First-principles data

missing gallium atom with 3 added H near the interface of amorphous Al2O3 on amorphous InGaZnO4, within non-crystalline InGaZnO4, 0.4 Å from interface no. 1 by DFT (r2SCAN) (remark: one site in one model; the defect moves or rebonds away from this site; includes a wider rearrangement of the stack; not checked against measurements) → E_bind(3 H) referenced to free atoms, positive for binding, q = +3 for both initial and final states 13.13 eV
In vacancy with 3 added H atoms near the amorphous Al2O3/amorphous In3GaZn2O8 interface, within non-crystalline In3GaZn2O8, 2.3 Å from interface no. 1 by HISS (remark: one site in one model; not checked against measurements) → E_bind(3 H) referenced to free atoms, positive for binding, q = 0 for both initial and final states 13.73 eV
Si vacancy with added 3 H near the interface of SiO2 on the polar faces of 4H-SiC, 3.2 Å from the SiO2/4H-SiC(0001) Si-face interface (interface 1), on the 4H-SiC side by DFT (r2SCAN) (remark: one site in one model; not checked against measurements) → E_bind(3 H) referenced to free atoms, positive for binding, q = -1 for both initial and final states 12.21 eV, binding energy (positive if bound) relative to 3 free H atoms (Fermi level at mid-gap of 4H-SiC) 12.21 eV, binding energy (positive if bound) relative to 3 free H atoms (Fermi level at the CBM of 4H-SiC) 11.11 eV
missing gallium atom with 3 added H near the interface of amorphous HfO2 on amorphous InGa3Zn2O8, within non-crystalline InGa3Zn2O8, 3.0 Å from interface no. 1 by DFT (r2SCAN) (remark: one site in one model; the defect moves or rebonds away from this site; includes a wider rearrangement of the stack; not checked against measurements) → energy released on binding 3 free H atoms, for E_F = E_VBM of amorphous InGa3Zn2O8 14.26 eV